r2SCAN, with independent particles predicts that Au<sub>4</sub>Ba<sub>5</sub> [#64] has a k<sub>film</sub>(248 nm) of 1.72 and a 248 nm refractive index (RI) of the film of 1.98.
r2SCAN, with independent particles predicts that AlCoFe<sub>6</sub> [#166] has a k<sub>film</sub>(248 nm) of 2.18 and a 248 nm refractive index (RI) of the film of 1.37.
r2SCAN, with independent particles gives Fe<sub>4</sub>GeAs<sub>3</sub> [#6] a k<sub>film</sub>(248 nm) of 2.77 and a 248 nm refractive index (RI) of the film of 2.40.
r2SCAN, with independent particles predicts that Ni<sub>2</sub>ZnO<sub>4</sub> [#141] has a k<sub>film</sub>(248 nm) of 1.51 and a 248 nm refractive index (RI) of the film of 2.02.
r2SCAN, with independent particles gives RuCu<sub>3</sub>O<sub>6</sub> [#148] a k<sub>film</sub>(248 nm) of 1.33 and a 248 nm refractive index (RI) of the film of 1.70.
r2SCAN+rVV10, with independent particles predicts that InBi<sub>4</sub>Se<sub>7</sub> [#164] has a k<sub>film</sub>(248 nm) of 2.49 and a 248 nm refractive index (RI) of the film of 0.94.
r2SCAN, with independent particles predicts that FeB-type manganese monoboride has a k<sub>film</sub>(248 nm) of 2.27 and a 248 nm refractive index (RI) of the film of 2.36.
r2SCAN, with independent particles predicts that B2 PtSc [#221] has a k<sub>film</sub>(248 nm) of 3.20 and a 248 nm refractive index (RI) of the film of 3.07.